First-principles data

According to r²SCAN+rVV10, an F atom (bonded to Si of the surface) of reacted NF3 (split into FN (on Ge and Si), F (on Si) and F (on Ge)) on bare Si0.5Ge0.5(100), with buckled dimers (p(2×2)) (coverage 0.82 per nm²) (remark: one random arrangement of the alloy; other products may be lower) has a bond length F-Si (to the surface) of 1.60 Å and a height above the adsorbate-free surface's top heavy atom of 0.8 Å.